DFT results

## baddeleyite (zirconia), La dopant on a Zr site adjacent to a Nb dopant on a Zr site, charge +1, spin 1/2, about C1 symmetry, nucleus: Nb with 7 O at 1.87 to 2.30 Å, part of the defect, 4.65 Å from the atom with the most spin
r2SCAN on HSE06 geometries results
remark: not checked against measurements; a lower, rearranged state exists; the sign means little, as η is near 1
⁹³Nb NQCC: -75.0 MHz